Simulation summary

## Ba2ZrSnO6 in P4/mmm, No. 123, +1% (001) biaxial strain, out-of-plane dimension fixed
rSCAN results
me*: 0.32 m_0

## GeSiO4 in Cmmm, No. 65, uniaxial [100] strain of +3%, laterally clamped
GLLB-SC results
harmonic mean of the directional hole effective masses: 1.538 m_0

## K2TaVO6 in P4/mmm, No. 123
SCAN results
calculated smallest direct gap: 0.868 eV

## CuPt-ordered InGaSb2, at a pressure of 1 GPa
DFT (LDA) results
remark: without LO-TO splitting
maximum zone-center phonon frequency (no LO-TO splitting): 222 cm⁻¹

## CoAg in P-6m2, spins alternating (10-10) planes
DFT-PBEsol results
total magnetic moment per atom: 0.0 μB/atom

## CoRu in P4/nmm
WC results
density of states within about 0.2 eV of the Fermi energy: 1.317 states/eV per atom
Fermi velocity averaged over the Fermi surface: 3.756 10⁵ m/s
spin polarisation in the vicinity of the Fermi level: -12.00 %
maximum local spin moment: 1.235 μ_B

## Sn2AsF in Pmn21, No. 31
GW (G0W0@PBEsol) results
calculated smallest direct gap: 1.069 eV

## AlB5N6 in P-62m, No. 189, uniaxial strain ∥ [1-100]: -1.5%
r2SCAN+D3(BJ) results
lattice parameter a: 4.468 Å
lattice constant c: 6.440 Å
crystallographic density Dx: 2.437 g/cm³
average distance from each atom to its closest neighbor: 1.471 Å
shortest B–X distance (X in the first shell): 1.397 Å
maximum distance from B to its first-shell neighbors: 1.509 Å

## In4LiF5 in R-3m, No. 166
BLYP results
remark: doubtful: it includes the strain energy of another functional's geometry
enthalpy of formation: -1.8 eV per atom

## LiBiSn2O6 in R3, No. 146, at a pressure of 4 GPa
PET-MAD-S 1.6+D3(BJ) (machine-learned potential) results
V/N: 12 Å³/atom

## Ge3Si2 in R-3m, No. 166, biaxial ε∥ = -2.4%, (0001) plane
DFT-r2SCAN results
E(ε) − E(0): 16.88 meV/atom
average of the two in-plane principal stresses (tension taken as positive): -5.386 GPa

## BAl3N4 in Pmm2
DFT-r2SCAN results
V/N: 9 Å³/atom

## L12 TiNi3 in Pm-3m, No. 221
DFT (LDA) results
density of states within about 0.2 eV of the Fermi energy: 0.455 states/eV per atom
Fermi velocity averaged over the Fermi surface: 2.005 10⁵ m/s

## Cu2ZnZrS4 in I-4, No. 82
revPBE results
softest optical mode frequency at q = 0 (negative if unstable): 66.70 cm⁻¹

## Si6C4SnGe in P1, -0.5% biaxial strain in the (001) plane
DFT-r2SCAN results
density of states within about 0.4 eV of the Fermi energy: 0.183 states/eV per atom
E(ε) − E(0): 0.566 meV/atom
average of the two in-plane principal stresses (tension taken as positive): -1.299 GPa

## NaBiO2 in C2/m
DFT (LDA) results
calculated smallest direct gap: 1.496 eV